Simulation summary

With PW91, we obtain for tetragonal Si2TaZr (space group P4/mmm) an atomic volume of 18 Å3/atom. Calculations on 3C-silicon carbide ((001) biaxial strain, ε = +1%) with GGA-PBE yield a mh* (harmonic average over directions) of 0.485 m_0, a total energy per atom referenced to zero strain of 2.616 meV per atom and a mean biaxial stress (tension positive) of 4.123 GPa. Measurements on unstrained SiC (3C, F-43m) find a hole mass of 0.45 m_e.